Calculated properties

DFT-LDA gives a (0 1 0)-oriented W2SrO6 surface (C2/m) (slab thickness = 17.6 Å) an ionization potential (IP) of 6.31 eV.
DFT-LDA gives a (0 0 1)-oriented surface of strontium tellurate (SrTeO4) (C2/c) (slab thickness = 8.2 Å) an ionization potential (IP) of 5.97 eV.
r²SCAN gives a sheet of cobalt(III) chloride (CoCl3) (P-31m) (2 ML) an ionization potential (IP) of 7.13 eV.
HSE predicts that a (1 0 0)-oriented ordered In0.8Ga0.2N surface (Imm2) (slab thickness = 6.9 Å) has an ionization potential (IP) of 5.81 eV.